Simulation summary

SnZn2Se2Te in P-3m1, no. 164 | DFT-PBEsol | formation energy per atom -0.3 eV/atom
B1-MoN in Fm-3m, no. 225 | DFT-PBE | formation energy per atom -0.2 eV/atom; vs experimental value: MoN (phase not stated): formation enthalpy -70 kJ/mol, or -0.363 eV/atom
Mg4HfZrO8 in C2/m | DFT (r2SCAN) | formation energy per atom -3.2 eV/atom
LaBiAl2O6 in Fm-3m | DFT-PBEsol | formation energy per atom -2.8 eV/atom
ZnAl2 in P-3m1 | PET-OMAD-S (machine-learned potential) | formation energy per atom 0.0 eV/atom
Ge2As2Te5 in P3m1, no. 156 | rVV10 | formation energy per atom 0.0 eV/atom
Ta2Nb4S15 in Cm | rSCAN (remark: doubtful: it includes the strain energy of another functional's geometry) | formation energy per atom -0.8 eV/atom
Si5C3 in P-43m | BLYP | formation energy per atom 0.1 eV/atom
CaLaAg4Ge4 in C2/m | DFT (r2SCAN) (remark: doubtful: it includes the strain energy of another functional's geometry) | formation energy per atom -0.4 eV/atom
Y6ScGaN8 in C2/m | DFT-PBE | formation energy per atom -1.5 eV/atom
SnGe2S3 in I4/mmm | DFT-PBE | formation energy per atom -0.3 eV/atom
CoPt2NiAl4 in Pm | r2SCAN+rVV10 (remark: doubtful: it includes the strain energy of another functional's geometry) | formation energy per atom -0.8 eV/atom